amorphous InGaZnO4 of low density (5.24 g/cm³), Zn atom (bonded to 4 O; 2.47 Å from the defect) at interstitial H (charge +1; as a hydroxyl; nearest metals Ga at 2.3 Å, Zn at 2.5 Å, In at 2.6 Å, Ga at 2.8 Å and Zn at 3.4 Å); LAK on r2SCAN geometries (remark: such values missed their lab check; a learned potential made the glass; includes a lasting rearrangement of the glass); ⁶⁷Zn NQCC (C_Q): -13.7 MHz